Simulation summary

At the WC level, MgPt$_{2}$ (#227) (using the MgNi$_{2}$ cell parameters) shows an electronic DOS in a window of about ±0.2 eV centered on the Fermi energy of 0.592 states/eV per atom.
According to GFN1-xTB (tight binding), NbPtS$_{4}$ (#10) (remark: doubtful: it relaxed to a cell whose proportions differ from the given one's by over 8%) has an electronic DOS in a window of about ±0.2 eV centered on the Fermi energy of 0.958 states/eV per atom.
At the LDA level, NiCuAl$_{2}$ (#123) ((001) biaxial strain, ε = +1%) shows an electronic DOS in a window of about ±0.2 eV centered on the Fermi energy of 0.233 states/eV per atom, an average Fermi velocity of 9.198 10⁵ m/s, a total energy per atom referenced to zero strain of 1.020 meV/atom and a direction-averaged in-plane stress σ$_{ip}$ (positive for tension) of 1.502 GPa.
According to HSE06, Mg$_{3}$LiHg$_{2}$ (#123) has an electronic DOS in a window of about ±0.2 eV centered on the Fermi energy of 0.220 states/eV per atom.
According to HSEsol, ScSi$_{2}$ (#63) has an electronic DOS in a window of about ±0.2 eV centered on the Fermi energy of 0.289 states/eV per atom.
At the LDA level, Y$_{3}$Ni$_{2}$Ag$_{3}$ (#189) ((0001) biaxial strain, ε = -1%) (remark: doubtful: the average over energy may be far from the value at the Fermi level itself, and can even change the other way) shows an electronic DOS in a window of about ±0.2 eV centered on the Fermi energy of 0.707 states/eV per atom.
According to LDA, WIr$_{5}$Pd$_{2}$ (#69) has an electronic DOS in a window of about ±0.2 eV centered on the Fermi energy of 0.874 states/eV per atom.
According to PBEsol, NbRu$_{5}$C$_{4}$ (#123) (remark: doubtful) has an electronic DOS in a window of about ±0.2 eV centered on the Fermi energy of 0.622 states/eV per atom.
At the SG4 level, Ga$_{2}$Al$_{2}$N$_{3}$P (#160) ((0001) biaxial strain, ε = +0.5%) shows an electronic DOS in a window of about ±0.2 eV centered on the Fermi energy of 0.091 states/eV per atom.
At the PBEsol level, Ru9Pt (P-6m2) (+3.6% shear strain between [1-100] and [11-20]) shows an electronic DOS in a window of about ±0.2 eV centered on the Fermi energy of 0.851 states/eV per atom, a total energy per atom referenced to zero strain of 10.40 meV/atom and a shear stress σ$_{s}$ of 6.932 GPa.
According to PBEsol, hcp Ni (#194) ([0001], [1$\bar{1}$00] shear strain component = +0.75%) has an electronic DOS in a window of about ±0.2 eV centered on the Fermi energy of 1.965 states/eV per atom, an average Fermi velocity of 2.187 10⁵ m/s, a spin polarisation near the Fermi level of -83.28 %, a maximum site-projected spin moment of 0.704 μB, a total energy per atom referenced to zero strain of 0.114 meV/atom and a shear stress σ$_{s}$ of 0.480 GPa. Experiment gives unstrained Ni (fcc, Fm-3m) an ordered moment of 0.6 μB (for Ni, 0 K, neutron diffraction).
According to PBEsol+SOC, MoNi$_{7}$ (#225) has an electronic DOS in a window of about ±0.2 eV centered on the Fermi energy of 1.350 states/eV per atom, a maximum site-projected spin moment of 0.452 μB and a highest atom-resolved orbital moment m$_{L}$ in absolute value of 0.052 μB.